Simulation summary

| Crystal | Symmetry | Case | Theory | Remark | Result |
|---|---|---|---|---|---|
| RuPtAgAl | F-43m | neutral Ru-on-Pt antisite, 32-atom cell, from the pure elements | r²SCAN | - | formation enthalpy 1.54 eV |
| VNbO4(010) slab | Pbcn | slab thickness = 17.2 Å | WC | - | total magnetic moment per atom 0.33 μB/atom |
| LaPt3Cu2 | P6/mmm | neutral La-on-Cu antisite defect (La_Cu), 36-atom cell, μi = μi(pure element) | HSE | doubtful: it includes the strain energy of another functional's geometry | formation enthalpy 0.65 eV |
| CuCd6InO8 | P-42m | Zn substituting for Cd (Zn_Cd) (site 3 of 3), substituted fraction x = 1/12 | r2SCAN+D4 | - | substitutional energy -0.96 eV |
| Ru2NiAl3(110) slab | P4/mmm | slab thickness = 6.3 Å | HSE | - | electron work function 4.85 eV |
| MgLaPdSi2(100) slab | I-4m2 | slab thickness = 12.5 Å | LDA | doubtful: it includes the strain energy of another functional's geometry | surface energy σ 1.57 J m⁻² |
| LiBa2CuP2(11-20) slab | P-6m2 | slab thickness = 6.4 Å | HISS | doubtful: it includes the strain energy of another functional's geometry | surface energy σ 0.79 J m⁻² |
| BaCoO2 | P3_121 | neutral Co vacancy defect (Vac_Co), 36-atom cell, μi = μi(pure element) | vdW-DF-C09 | doubtful: it includes the strain energy of another functional's geometry | formation enthalpy -0.28 eV |
| TaW2Mo8(110) slab | C2/m | slab thickness = 4.1 Å | r2SCAN+SOC | doubtful: it includes the strain energy of another functional's geometry | surface energy σ 3.28 J m⁻² |
| K8Na3Tl13 | R-3m | Ba substituting for K (Ba_K) (12-fold site), substituted fraction x = 1/8 | rMS-RPBEl | - | N(E) within ~0.4 eV of EF 0.275 states/eV per atom |
| BaAg5Ga2(010) slab | Immm | slab thickness = 7.5 Å | WC | doubtful | N(E) within ~0.2 eV of EF 0.442 states/eV per atom |
| Zr5C3Sn2 | C2/m | S substituting for C (S_C) (site 2 of 2), substituted fraction x = 1/9 | PET-OMat-S (machine-learned potential) | - | substitutional energy -0.59 eV |
| Ti4Pt4Ge3Si | R3m | neutral Pt vacancy (site 3 of 4), 36-atom cell, from the pure elements | r2SCAN+SOC | doubtful: it includes the strain energy of another functional's geometry | formation enthalpy 3.75 eV |
| Pt3SeS5 | - | Al substituting for Pt (Al_Pt) (next to 6 S) in a sheet, substituted fraction x = 1/9 | vdW-DF2 | doubtful | electron work function 6.43 eV |
| AgAlO2 | I-42d | (110) surface, 10.5 Å film | r2SCAN+D3(BJ) | - | electron affinity (EA) 4.60 eV |
| TiNbGe | P4/nmm | Sc substituting for Ti, 1 in 8 | HSE | - | substitutional energy 0.83 eV |